DFT results

| Crystal | Functional | Remark | r33 Pockels coefficient [pm/V] | r13 Pockels coefficient [pm/V] | r51 Pockels coefficient [pm/V] |
|---|---|---|---|---|---|
| wurtzite BeTe | r2SCAN | signs depend on the cell's orientation | -0.27 | -0.07 | -0.07 |